oxygen vacancy (V_O) in a-Ga2O3, 180-atom sample no. 5 by r²SCAN + transition-state theory (remark: a learned potential made the glass; not checked against measurements) => common logarithm of the defect's effective diffusion coefficient in cm² s⁻¹, 100 °C, E_F = E_C, trapping at charge 0 included -26.6, common logarithm of the defect's effective diffusion coefficient in cm² s⁻¹, 200 °C, E_F = E_C, trapping at charge 0 included -21.2, common logarithm of the defect's effective diffusion coefficient in cm² s⁻¹, 300 °C, E_F = E_C, trapping at charge 0 included -17.7, common logarithm of the defect's effective diffusion coefficient in cm² s⁻¹, 400 °C, E_F = E_C, trapping at charge 0 included -15.2
a shorted capacitor of wurtzite GaN (0001) between C-ended TaC(111) electrodes, 8 cation planes thick, rock-salt TaC strained to fit the film, single domain by r²SCAN+rVV10 (remark: not checked against measurements) => min. principal electrode strain for lattice matching to the film (tensile > 0) 1.0 %, electrode ε_1 (higher principal value, matched to film, tensile +) 1.0 %
bond scission in CH3CH2CH2* yielding CH3CH2CH* + H* on Si-terminated TiSi(210) (axes chosen so that b < c < a) by harmonic transition-state theory on r²SCAN+rVV10//rev-vdW-DF2 (remark: the same calculation in rev-vdW-DF2 missed its lab check on barriers; the barrier may be too low, as DFT didn't follow the whole path) => log10 k_fwd (s⁻¹) at 200 °C 6.8, log10 k_fwd (s⁻¹) at 300 °C 7.9, log10 k_fwd (s⁻¹) at 400 °C 8.6, 300 °C reverse rate constant per site at unit coverages, log10(k/s⁻¹) 4.9
CH2NH(ads) → CH2(ads) + NH(ads) on Mo3Si(110) with Si termination by harmonic transition-state theory on rev-vdW-DF2 (remark: this method missed its lab check on barriers) => log10 k_fwd (s⁻¹) at 200 °C -0.6, log10 k_fwd (s⁻¹) at 300 °C 1.9, log10 k_fwd (s⁻¹) at 400 °C 3.6, 300 °C reverse rate constant per site at unit coverages, log10(k/s⁻¹) -0.9, log10 of the reactive sticking coefficient at 300 °C -1.7
HfZrO4 (space group P21), Si_{i}, an ordered alloy by r²SCAN with HSE06 band edges (remark: a lower state may be missing) => ZPL position for hole capture by a center of charge +2 3.49 eV, lattice relaxation energy for hole capture by the +2 charge state 1.72 eV, spectral width of the emission at T = 300 K (h⁺ capture, initial q = +2) 0.85 eV
freestanding (111)-oriented monoclinic ZrO2 (P21/c) thin film with a thickness of 2 cation layers, bare by r²SCAN+rVV10 (remark: not checked against measurements) => specific surface energy (mean of both faces) 1.52 J/m^2, ΔE_tot w.r.t. the bulk P21/c phase 1171.8 meV per cation, unsigned vacuum potential jump ΔV_vac between opposite faces 0.00 eV
an adlayer of N(CH3)2 on Si/Ti-terminated C54-TiSi2(131) (axes a < b < c), 1.11 nm² cell by r²SCAN+rVV10//rev-vdW-DF2 (remark: not checked against measurements; a forced packing, past saturation) => Ē_f per adsorbate (θ = 6.3 nm⁻², zero of energy: CH4(g), NH3(g), H2(g)) 1.85 eV
wurtzite ZnO with 50% Mg on the cation sublattice, (0001) film at 0% biaxial strain, one quasi-random Zn24Mg24O48 cell, lowest unconstrained path found for polarization reversal in 48 formula units by HSE06 on r²SCAN+rVV10 geometries => theoretical band gap (at the transition state) 3.72 eV
antipolar orthorhombic (Pbca) ZrO2 with Al on 6.25% of the cation sites and compensating vacancies on 1.56% of the O sites, clamped to the polar phase's (001) plane at 0% biaxial strain, in its own lowest orientation, one quasi-random Zr30Al2O63 cell by HSE06 on r²SCAN+rVV10 geometries (remark: not checked against measurements) => offset of the highest occupied level from that of the polar Pca2_1 film, aligned at the anions -0.02 eV, CBO with respect to the polar Pca21 film, aligned at the anions 0.09 eV
single molybdenum atom on the ruthenium (0001) surface covered by a full monolayer of hydrogen at fcc hollow sites by r²SCAN+rVV10 (remark: this method missed its lab check on barriers; the adatom is metastable, as it's lower once it enters or rearranges the surface; it may sink or react before it hops) => lowest-barrier direction's hop activation energy 0.615 eV
bare TiN(100), reaction MoF6 → MoF5* + F* at a full inhibitor layer of pyridine (bound by pyridine → C5H4N* + ½ H2; 4.5 per nm²), 1.78 nm² cell by optB88-vdW//r²SCAN+rVV10 (remark: not checked against measurements; from a constrained structure, not a true saddle; the top may be a constrained point on the way into the layer) => E_TS − E(separated reactants) -1.15 eV, transition-state energy difference between the inhibited and uninhibited surfaces (inhibited − uninhibited, each at its best site) 2.81 eV
diamond (C), F_{C}, net spin 1 μB at charge 0 and 2 μB at charge -1 by r²SCAN (remark: may be a broken-symmetry spin state; such values missed their lab check) => E(q = 0, R_eq of q = -1) − E(q = 0, R_eq of q = 0) 0.07 eV, Huang–Rhys factor on the q = 0 potential energy surface, starting from the q = -1 structure 1.1, effective vibrational energy ħΩ of the charge 0 state along the 0/-1 configuration coordinate 65 meV, E(q = -1, R_eq of q = 0) − E(q = -1, R_eq of q = -1) 0.07 eV, Huang–Rhys factor on the q = -1 potential energy surface, starting from the q = 0 structure 1.0, effective vibrational energy ħΩ of the charge -1 state along the 0/-1 configuration coordinate 64 meV
aqueous cleavage of the Hf-O bond of Hf(OH)3-OZr(OH)3 (a cluster model of doped or mixed HfO2) by HF with H3O⁺, 3 further explicit waters, etchant at 1 mol/L, its parts already together, an alternative to the lowest path found, a path on which the metal first binds the new group by ωB97M-V/SMD//B3LYP-D4 (remark: this method missed its lab check; the metal has fewer neighbors than in many solids, so may react far more easily than its film; the metal may hold too few waters; ωB97M-V's barriers on metals are below measured ones; forms with a further bridge, which can be much lower, were left out) => overall free-energy barrier ΔG‡ (25 °C, largest climb from the reactants or any earlier minimum) 82.2 kJ mol⁻¹
α-cristobalite SiO2(101) surface with 2.4 OSi(CH3)3 and 2.4 OH groups per nm², C atom (in a molecule with no bond to the surface; bonded to H, N and C; one of 2 alike) of intact adsorbed pyridine, coverage 0.61 per nm² by r²SCAN on r²SCAN+rVV10 geometries (remark: one of several forms of this termination) => C Bader charge (ground state) 0.60 e, Q_Bader of C (final state, incl. core-hole charge) -0.70 e, core-hole-induced increase in the adsorbate's Bader electron count (overestimates CT) 0.09, full span of initial-state C 1s XPS shifts within the set of like atoms (highest − lowest) 0.18 eV
the gas-phase dissociative ionization e⁻ + VCl3(SH) → VCl3 + SH⁺ + 2 e⁻ by PBE0-D3(BJ)//ωB97X-D3(BJ) (remark: not checked against measurements) => reaction threshold energy from thermochemistry at 0 K 12.60 eV
monoclinic HfO2 (space group P21/c), C on O's site next to N on O's site, charge +3, on the O site with 3 Hf at 2.04 to 2.14 Å, atom: C with 1 N at 1.18 Å and 2 Hf at 2.41 to 2.47 Å, part of the defect by r²SCAN ΔSCF (remark: such values missed their lab check) => C 1s binding energy minus that of interstitial carbon in charge state +4 -4.90 eV, initial-state C 1s binding-energy shift with respect to the C interstitial with charge +4 -4.39 eV, final-state contribution to the C 1s core-level shift relative to interstitial C in charge state +4 -0.51 eV
the reaction SiH(CH3)3* → Si(CH3)3* + H* on W(110) by harmonic transition-state theory on RPBE//rev-vdW-DF2 (remark: it probably has a faster way to split; no saddle was found on the path; a reactant or product has no intact minimum) => 300 °C reverse rate constant per site at unit coverages, log10(k/s⁻¹) 8.6
Ir(C2H4)(CO)3* → Ir(CO)3* + C2H4* on Al/Ir-terminated IrAl(110) by optB88-vdW//rev-vdW-DF2 (remark: this method puts whole depositions too far uphill) => reaction energy for separately adsorbed reactants and products -0.38 eV
IrO(CH2CHCHCH2)* fragmentation step giving IrO* + CH2CHCHCH2* on an Ir(211) slab by RPBE//rev-vdW-DF2 (remark: the barrier may be far too high, as the path may not begin at the reactant's lowest pose) => forward activation barrier from the adsorbed reactant 0.49 eV
BP (space group F-43m), Sb replacing P at the coherent twin interface with (111) twin plane, a rotation twin, charge 0 by HSE06 on r²SCAN geometries (VASP) (remark: not checked against measurements) => E_seg at the site nearest the fault plane, negative for binding -0.120 eV
aqueous cleavage of the Ge-Ge bond of Ge(GeH3)(OH)2-GeH3 (a cluster model of germanium) by F⁻ with NH4⁺, 3 further explicit waters, etchant at 1 mol/L, its parts already together, associative path by ωB97M-V/C-PCM//B3LYP-D4 (remark: this method missed its lab check) => ΔG of the reactant complex vs. separated reactants (25 °C) 14.2 kJ mol⁻¹, activation free energy from the separated reactants to the first transition state (Ge–F bond formation) at 25 °C 44.2 kJ mol⁻¹, relative Gibbs energy of intermediate 1 (adduct, 25 °C, separated reactants = 0) 28.4 kJ mol⁻¹, Gibbs free energy of TS2 (Ge–Ge bond cleavage) relative to the separated reactants at 25 °C 93.9 kJ mol⁻¹, Gibbs free energy of the second intermediate (bond cleaved, new group on the central atom) relative to the separated reactants at 25 °C 95.3 kJ mol⁻¹, relative Gibbs energy of the third transition state (hydrogen transfer, 25 °C, separated reactants = 0) 112.5 kJ mol⁻¹
amorphous In-Ga-Zn-O (In:Ga:Zn = 5:1:6), O atom (bonded to 1 In and 3 Zn; to 4 Zn without the defect; 2.62 Å from the defect) at interstitial H (charge -1; as H on metal; nearest metals Zn at 1.7 Å, Zn at 1.7 Å, Zn at 1.8 Å, In at 2.9 Å and Zn at 3.3 Å) by LAK on r²SCAN geometries (remark: such values missed their lab check; a learned potential made the glass; usually not the lowest form at this charge; includes a lasting rearrangement of the glass) => oxygen-17 quadrupolar coupling C_Q 3.23 MHz
LaIr2B2C (space group I4/mmm), r2SCAN structure by r²SCAN + Boltzmann transport with a constant mean free path (remark: not checked against measurements) => three-axis average of the transverse orbital MR at a field-mean free path product of 100 T nm 0.95 %, three-axis average of the transverse orbital MR at a field-mean free path product of 1000 T nm 23 %, longitudinal orbital MR (three-axis average, field × mean free path = 100 T nm) 0.43 %, longitudinal orbital MR (three-axis average, field × mean free path = 1000 T nm) 9.9 %
H-occupied O vacancy in amorphous In-Zn oxide with In:Zn = 1:1, mean over 5 sites with 1 In + 3 Zn around the site by HSE (remark: a learned potential made the glass; not checked against measurements; in r2SCAN it would probably ionise first at some sites) => minimum barrier for a single hop converting M–H to hydroxyl, q = +1 1.22 eV